Simulation summary

Calculations on MnCoP₂ (Pmn2₁, No. 31) with r2SCAN yield a ΔHf of -0.52 eV atom⁻¹.
Calculations on CoIn2Te4 (P3m1) with r2SCAN+rVV10 yield a V/N of 31.7 Å³/atom.